Computed values

compound  symmetry  system  theory  remark  result
PdTl2F5  No. 123  neutral native F interstitial (F_i), periodic cell with 32 atoms  MS2  doubtful: the k-mesh, or the interpolation on it, may be too coarse  density of states within about 0.4 eV of the Fermi level 0.077 states/eV per atom
(010)-oriented ordered Cd0.25Zn0.75Te surface  No. 8  8.7 Å slab  HSE06  -  surface energy 0.2 J/m²
(010)-oriented TiNi5 surface  No. 65  15.8 Å slab  LDA  -  work function 4.5 eV
AgTeSe4  No. 13  -  HSE06  doubtful: it includes the strain energy of another functional's geometry  energy of formation 0.1 eV per atom